r²SCAN gives KB₂F₇ [R3̄, rhombohedral] a formation energy per atom of -3.11 eV atom⁻¹.
HSE06+D3 gives Zn₂P₂SeS₅ [C2/m, monoclinic] a formation energy per atom of -0.51 eV atom⁻¹.
r²SCAN predicts that BiCuOSe [P4/nmm] has a formation energy per atom of -0.72 eV atom⁻¹.
r²SCAN gives Ba₃Sc₂O₅S [P4/mmm, tetragonal] a formation energy per atom of -3.26 eV atom⁻¹.
r²SCAN gives K₂NaAlO₃ [Cmme, orthorhombic] a formation energy per atom of -2.22 eV atom⁻¹.
r²SCAN+rVV10 predicts that PbZr₃Si₄O₁₆ [Cm, monoclinic] has a formation energy per atom of -3.10 eV atom⁻¹.
PBE gives BaSrAgSi [Pmmn, orthorhombic] a formation energy per atom of -0.29 eV atom⁻¹.
r²SCAN predicts that Tb₂Ni₃Ir [R3̄m, rhombohedral] has a formation energy per atom of -0.57 eV atom⁻¹.